Simulation summary

| compound | symmetry | system | functional | remark | result |
|---|---|---|---|---|---|
| CaBe2Ge2-type LaPt2Ge2 | - | r2SCAN structure | HSE06 | - | ρλ along the a axis at constant λ 10.8 ×10⁻¹⁶ Ω m²; ρ₀λ product along c (constant mean free path approximation) 52.6 ×10⁻¹⁶ Ω m²; ρ×λ figure of merit (constant mean free path, from the isotropic average of the conductivity tensor) 14.7 ×10⁻¹⁶ Ω m² |
| ZnInGaO4 | R3m, No. 160 | vanadium dopant on a Zn site, ordered model, charge +3, no free-carrier scattering, 1e20 defects/cm³, averaged over directions | PBEsol (partly with r²SCAN force constants) + T-matrix and Boltzmann transport | the same calculation in r2SCAN missed its lab check on dopants that give free carriers; the defect's scattering is probably a little low; the real, disordered material conducts heat much less well | κL (300 K, defect IFC perturbation only) 16.8 W m-1 K-1 |